Na4Br3Cl in Pm-3m (at 2 GPa) was studied in BLYP, where its V/N equals 25 Å³/atom.